Relaxed structures from a DFT study of interstitial Au in MgZn3Se4 (P-43m)

They can include metastable forms and reference structures, such as a clean host or a free molecule. Learned potentials proposed many of the starting structures, and made any amorphous part.

A periodic cell (1 Au, 6 Mg, 24 Se and 18 Zn atoms, charge -1), relaxed in DD-RSH-CAM:
49
Lattice="-5.7376 -5.7376 5.7376 -5.7376 5.7376 5.7376 -5.7376 0 -11.4751" pbc="T T T"
Zn -8.588 -0.008 -8.588
Se -10.009 -1.461 -7.181
Se -7.255 1.483 -7.14
Mg -5.741 0.004 -5.762
Zn -8.611 -2.947 -5.737
Mg -11.466 0.007 -5.723
Zn -8.601 3.016 -5.739
Se -7.2 -1.463 -4.304
Se -4.194 1.362 -4.285
Se -9.955 1.482 -4.338
Se -10.21 -4.03 -4.097
Zn -11.333 3.045 -3.047
Zn -2.784 -0.055 -2.86
Zn -8.616 -0.009 -2.894
Zn -11.627 -2.672 -2.691
Zn -14.413 0.058 -2.736
Zn -5.555 2.66 -2.698
Se -12.753 1.687 -1.64
Se -7.179 -4.259 -1.482
Se -4.243 -1.494 -1.479
Se -9.958 4.388 -1.531
Se -10.026 -1.357 -1.37
Se -7.202 1.364 -1.405
Zn -8.673 2.858 -0.096
Zn -8.627 -2.88 -0.025
Mg -5.735 -0.11 -0.001
Mg -17.08 0.047 -0.028
Au -14.348 -0.018 0.011
Mg -11.609 0.038 0.038
Se -1.447 -1.366 1.367
Se -4.265 1.365 1.399
Se -10.037 1.463 1.436
Se -7.241 4.229 1.355
Se -7.229 -1.495 1.472
Se -12.685 -1.674 1.672
Zn -14.281 0.056 2.719
Zn -5.904 2.669 2.691
Zn -8.685 -0.051 2.85
Zn -11.467 2.881 2.844
Zn -5.744 -2.857 2.887
Se -4.518 4.082 4.066
Se -7.172 -4.279 4.293
Se -7.271 1.368 4.271
Se -9.964 -1.507 4.375
Mg -11.475 0 5.731
Zn -8.533 -2.881 5.822
Zn -8.582 2.856 5.751
Se -10.038 1.482 7.206
Se -7.257 -1.339 7.255

A periodic cell (1 Au, 6 Mg, 24 Se and 18 Zn atoms, net moment 1 μB), relaxed in DD-RSH-CAM:
49
Lattice="-5.7376 -5.7376 5.7376 -5.7376 5.7376 5.7376 -5.7376 0 -11.4751" pbc="T T T"
Se -10.047 -1.529 -7.16
Se -7.35 1.355 -7.166
Zn -8.626 -3.058 -5.856
Zn -8.571 3.034 -5.859
Mg -11.396 -0.023 -5.653
Mg -5.778 0.038 -5.704
Se -6.895 -1.909 -4.579
Se -10.201 1.858 -4.453
Se -10.033 -4.357 -4.29
Se -12.884 -1.539 -4.291
Se -4.323 1.367 -4.133
Zn -11.585 -3.066 -2.867
Au -8.616 -1.422 -2.874
Zn -8.592 1.001 -2.889
Zn -11.607 3.044 -2.828
Zn -2.901 -0.035 -2.73
Se -12.896 1.366 -1.589
Se -4.327 -1.538 -1.429
Se -10.038 4.336 -1.434
Se -7.025 1.844 -1.273
Se -10.313 -1.887 -1.148
Mg -5.814 -0.025 -0.063
Mg -11.443 0.045 -0.011
Zn -8.594 -3.055 0.13
Zn -8.651 3.029 0.132
Se -7.164 -1.536 1.438
Se -12.915 -1.407 1.449
Se -1.58 -1.389 1.448
Se -9.863 1.353 1.45
Se -4.355 1.442 1.423
Se -7.199 4.347 1.575
Zn -5.735 -2.926 2.877
Zn -11.349 -2.698 2.852
Zn -14.343 -0.021 2.876
Zn -8.444 -0.031 2.885
Zn -3.03 -0.022 2.866
Zn -11.362 2.669 2.889
Zn -5.74 2.852 2.878
Se -7.195 -4.296 4.312
Se -9.898 -1.39 4.309
Se -12.921 1.382 4.309
Se -7.122 1.435 4.331
Zn -8.604 2.831 5.734
Mg -5.754 5.679 5.727
Zn -8.606 -2.905 5.755
Mg -11.463 -0.06 5.765
Se -10.018 1.442 7.174
Zn -8.574 -0.035 8.477
Se -10.018 -1.383 9.91

A periodic cell (1 Au, 6 Mg, 24 Se and 18 Zn atoms, charge +3), relaxed in DD-RSH-CAM with forces of up to 0.15 eV/Å left:
49
Lattice="-5.7376 -5.7376 5.7376 -5.7376 5.7376 5.7376 -5.7376 0 -11.4751" pbc="T T T"
Se -7.241 1.425 -7.201
Zn -8.439 -2.539 -5.97
Zn -8.7 2.798 -5.82
Mg -5.751 0.05 -5.718
Se -10.505 -4.281 -4.287
Se -12.93 -1.462 -4.278
Se -7.135 -1.475 -4.276
Se -9.995 1.43 -4.27
Se -13.007 4.197 -4.198
Zn -11.282 3.012 -3.012
Zn -8.532 0.003 -2.914
Zn -2.888 -0.029 -2.903
Zn -11.642 -2.668 -2.629
Zn -5.415 2.684 -2.614
Se -7.136 -4.26 -1.452
Se -9.887 -1.487 -1.501
Se -4.281 -1.443 -1.465
Se -7.196 1.508 -1.502
Se -12.921 1.355 -1.448
Se -10.023 4.255 -1.378
Zn -8.542 -2.871 0.027
Mg -11.185 0.018 -0.032
Mg -5.756 -0.002 -0.02
Zn -8.539 2.857 0.064
Au -14.244 0.616 0.581
Se -12.929 -1.414 1.287
Se -9.991 -4.265 1.416
Se -4.301 1.47 1.419
Se -7.171 -1.461 1.456
Se -9.929 1.469 1.502
Se -7.175 4.307 1.452
Zn -2.941 0.03 2.816
Zn -5.77 2.839 2.816
Zn -5.771 -2.901 2.851
Zn -8.523 -0.006 2.879
Zn -11.397 2.85 2.869
Zn -14.044 -0.29 3.212
Se -7.268 -4.258 4.232
Se -4.351 -1.417 4.237
Se -4.325 4.261 4.244
Se -9.957 -1.383 4.324
Se -7.18 1.48 4.285
Mg -5.995 5.577 5.596
Mg -5.767 0.03 5.75
Zn -8.642 2.843 5.686
Zn -8.608 -2.875 5.752
Mg -11.442 0.033 5.785
Se -9.994 1.489 7.219
Zn -8.676 -0.048 8.533

A periodic cell (1 Au, 6 Mg, 24 Se and 18 Zn atoms, charge -3), relaxed in DD-RSH-CAM:
49
Lattice="-5.7376 -5.7376 5.7376 -5.7376 5.7376 5.7376 -5.7376 0 -11.4751" pbc="T T T"
Se -7.271 1.428 -7.38
Se -9.924 -1.525 -7.175
Mg -5.669 0.11 -5.937
Zn -8.706 2.653 -5.826
Mg -11.468 -5.722 -5.703
Zn -8.468 -3.03 -5.513
Se -7.195 -1.152 -4.408
Se -10.138 1.368 -4.306
Se -10.253 -4.165 -4.211
Zn -5.64 -2.692 -3.179
Zn -2.555 0.044 -3.001
Zn -11.585 -2.697 -2.858
Zn -5.583 2.644 -2.896
Zn -11.607 2.76 -2.898
Zn -8.657 0.031 -2.82
Se -3.99 -1.341 -1.673
Se -13.078 1.377 -1.555
Se -10.147 4.065 -1.461
Se -10.232 -1.226 -1.373
Se -7.1 1.344 -1.432
Se -6.697 -3.037 -0.966
Mg -5.836 -0.486 -0.159
Zn -8.439 2.901 -0.038
Zn -8.769 -2.535 0.101
Mg -11.779 0.195 0.342
Se -9.827 -4.361 1.334
Se -12.805 -1.985 1.264
Se -4.392 1.294 1.309
Se -6.962 4.302 1.349
Se -9.804 1.503 1.416
Se -7.269 -1.32 1.75
Au -13.238 1.286 2.232
Zn -5.671 -2.834 2.845
Zn -2.949 -0.059 2.766
Zn -5.688 2.799 2.795
Zn -8.653 0.123 3.063
Zn -13.59 -0.88 3.471
Se -7.114 -4.228 4.277
Se -10.076 -1.471 4.286
Se -4.31 4.239 4.278
Se -7.13 1.52 4.355
Mg -11.877 0.21 5.23
Zn -8.692 -2.936 5.7
Mg -5.765 -0.134 5.674
Zn -8.672 2.889 5.697
Se -10.156 1.425 7.039
Se -7.358 -1.431 7.134
Se -7.224 4.241 7.149
Zn -8.787 0.034 8.499

A periodic cell (1 Au, 6 Mg, 24 Se and 18 Zn atoms, charge -2, net moment 1 μB), relaxed in DD-RSH-CAM with forces of up to 0.11 eV/Å left:
49
Lattice="-5.7376 -5.7376 5.7376 -5.7376 5.7376 5.7376 -5.7376 0 -11.4751" pbc="T T T"
Zn -8.577 -0.019 -8.603
Se -7.244 1.463 -7.163
Mg -5.706 -0.016 -5.811
Zn -8.608 -2.919 -5.743
Mg -11.504 -0.009 -5.668
Zn -8.604 2.997 -5.743
Se -7.18 -1.427 -4.297
Se -4.121 1.287 -4.312
Se -9.965 1.466 -4.314
Se -10.307 -3.923 -4.158
Zn -11.247 3.119 -3.021
Zn -5.714 -2.841 -2.907
Zn -2.722 -0.094 -2.857
Zn -8.631 -0.018 -2.879
Zn -5.549 2.547 -2.771
Zn -11.702 -2.617 -2.719
Zn -14.508 0.138 -2.578
Se -12.639 1.817 -1.581
Se -9.822 4.477 -1.579
Se -7.136 -4.246 -1.487
Se -4.217 -1.496 -1.475
Se -10.051 -1.362 -1.368
Se -7.204 1.344 -1.393
Zn -8.627 -2.892 -0.054
Mg -17.054 0.063 -0.059
Zn -8.654 2.887 -0.107
Mg -5.735 -0.131 -0.002
Au -14.347 0.077 -0.003
Mg -11.638 0.061 0.05
Se -1.421 -1.362 1.362
Se -4.268 1.343 1.39
Se -10.023 1.476 1.423
Se -7.176 4.17 1.391
Se -7.252 -1.496 1.469
Se -12.623 -1.794 1.581
Zn -14.174 0.139 2.572
Zn -8.753 -0.094 2.844
Zn -5.923 2.544 2.766
Zn -5.756 -2.842 2.9
Se -4.592 3.941 4.157
Se -7.191 -4.262 4.303
Se -10.03 -1.567 4.342
Se -4.297 -1.422 4.291
Se -7.356 1.283 4.303
Mg -11.472 -0.015 5.735
Zn -8.552 -2.851 5.838
Zn -8.581 2.843 5.783
Se -10.071 1.491 7.217
Se -7.386 -1.259 7.309

A periodic cell (6 Mg, 24 Se and 18 Zn atoms), relaxed in HSE06 with forces of up to 0.11 eV/Å left:
48
Lattice="-5.7376 -5.7376 5.7376 -5.7376 5.7376 5.7376 -5.7376 0 -11.4751" pbc="T T T"
Mg -5.734 0.001 -11.464
Se -7.199 -1.467 -9.995
Zn -8.6 0.002 -8.597
Se -10.006 -1.459 -7.192
Se -7.198 1.471 -7.193
Se -10.008 4.273 -7.198
Zn -8.6 -2.863 -5.728
Mg -11.473 0.008 -5.723
Mg -5.727 0.007 -5.732
Zn -8.597 2.878 -5.729
Se -10.007 -4.266 -4.259
Se -12.937 -1.463 -4.261
Se -7.192 -1.461 -4.266
Se -9.996 1.472 -4.264
Zn -5.724 -2.862 -2.862
Zn -14.344 0.002 -2.862
Zn -8.594 0.003 -2.865
Zn -2.858 0.004 -2.869
Zn -11.454 2.882 -2.865
Zn -11.476 -2.854 -2.848
Se -7.192 -4.27 -1.463
Se -9.997 -1.465 -1.461
Se -4.259 -1.457 -1.461
Se -12.93 1.472 -1.46
Se -7.196 1.479 -1.469
Se -9.992 4.277 -1.46
Zn -8.593 -2.866 0.002
Mg -11.465 0 0.011
Mg -5.729 0.01 0.006
Zn -8.59 2.872 0.004
Se -9.997 -4.263 1.467
Se -12.915 -1.479 1.486
Se -7.194 -1.46 1.472
Se -9.996 1.473 1.473
Se -4.259 1.473 1.475
Se -7.19 4.279 1.473
Zn -11.443 -2.877 2.888
Zn -5.731 -2.864 2.876
Zn -14.326 -0.001 2.867
Zn -8.593 0.005 2.874
Zn -5.729 2.871 2.875
Se -7.196 -4.266 4.279
Se -9.999 -1.457 4.275
Se -7.195 1.475 4.28
Zn -8.598 -2.863 5.746
Mg -11.464 0.004 5.744
Zn -8.599 2.872 5.745
Se -10.001 1.47 7.213

A periodic cell (1 Au, 6 Mg, 24 Se and 18 Zn atoms, charge +1), relaxed in DD-RSH-CAM:
49
Lattice="-5.7376 -5.7376 5.7376 -5.7376 5.7376 5.7376 -5.7376 0 -11.4751" pbc="T T T"
Se -7.073 1.311 -7.375
Se -9.986 -1.471 -7.21
Zn -8.617 2.842 -6.536
Zn -8.626 -2.848 -5.699
Mg -11.453 5.727 -5.699
Mg -5.729 0.008 -5.647
Se -9.97 -4.309 -4.274
Se -12.899 -1.465 -4.264
Se -7.205 -1.461 -4.248
Au -8.61 2.869 -4.078
Se -10.293 1.163 -4.041
Zn -11.385 -2.858 -2.929
Zn -5.73 -2.864 -2.857
Zn -2.843 -0.002 -2.838
Zn -11.592 2.876 -2.768
Zn -8.593 -0.133 -2.741
Se -4.282 -1.439 -1.473
Se -7.164 -4.196 -1.364
Se -10.017 -1.56 -1.367
Se -13.022 1.445 -1.413
Se -7.206 1.461 -1.431
Se -10.044 4.296 -1.438
Mg -11.408 0.074 -0.087
Mg -5.737 -0.019 0.007
Zn -8.63 2.876 0.01
Zn -8.579 -2.877 0.122
Se -4.265 1.444 1.444
Se -7.233 4.309 1.411
Se -10.007 -4.279 1.529
Se -7.179 -1.44 1.509
Se -10.015 1.472 1.471
Se -12.644 -1.186 1.726
Zn -5.813 2.849 2.739
Zn -2.887 -0.094 2.764
Zn -5.73 -2.876 2.883
Zn -8.614 0.008 2.871
Zn -11.34 -2.872 3.016
Zn -14.329 0.123 3.015
Se -7.202 1.493 4.233
Se -7.157 -4.295 4.3
Se -9.917 -1.443 4.375
Mg -5.812 -0.06 5.605
Mg -11.454 0.007 5.744
Zn -8.621 2.883 5.686
Zn -8.545 -2.904 5.773
Se -10.017 1.514 7.159
Se -7.174 4.222 7.153
Zn -8.584 0.079 8.491
Se -10.128 -1.35 9.808

A periodic cell (1 Au, 6 Mg, 24 Se and 18 Zn atoms, net moment 1 μB), relaxed in r2SCAN:
49
Lattice="-5.7376 -5.7376 5.7376 -5.7376 5.7376 5.7376 -5.7376 0 -11.4751" pbc="T T T"
Se -7.178 1.486 -7.254
Zn -8.479 3.021 -5.886
Mg -5.764 -0.007 -5.751
Mg -11.46 5.732 -5.72
Zn -8.739 -2.723 -5.595
Se -9.884 1.638 -4.42
Se -10.04 -4.255 -4.22
Se -7.222 -1.416 -4.204
Se -4.291 1.391 -4.231
Zn -5.748 -2.872 -2.86
Zn -11.474 -2.793 -2.868
Zn -2.876 -0.08 -2.862
Zn -14.29 0.032 -2.908
Au -11.463 -0.026 -2.87
Zn -11.474 2.859 -2.873
Zn -5.772 2.865 -2.915
Zn -8.669 0.033 -2.834
Se -7.228 1.491 -1.477
Se -10.012 4.265 -1.465
Se -4.293 -1.487 -1.448
Se -9.855 -1.611 -1.281
Se -13.072 1.634 -1.333
Mg -11.447 0.042 -0.04
Mg -5.794 -0.027 -0.019
Zn -8.611 2.87 0.007
Zn -8.476 -3.039 0.158
Se -12.918 -1.402 1.445
Se -7.175 -1.487 1.525
Se -4.319 1.419 1.461
Se -10.004 1.484 1.478
Se -7.196 4.25 1.458
Zn -5.709 -2.877 2.916
Zn -14.352 -0.003 2.878
Zn -8.601 0.008 2.864
Zn -2.864 0 2.857
Zn -5.735 2.865 2.867
Se -7.196 -4.34 4.24
Se -10.04 -1.48 4.205
Se -4.298 -1.404 4.288
Se -12.9 1.414 4.277
Se -7.215 1.486 4.262
Zn -8.746 -3.02 5.588
Zn -8.614 2.867 5.73
Mg -11.431 -0.029 5.759
Mg -5.77 0.042 5.772
Se -7.357 -1.602 7.027
Se -9.994 1.487 7.214
Se -7.21 4.261 7.204
Se -10.001 -1.412 9.944
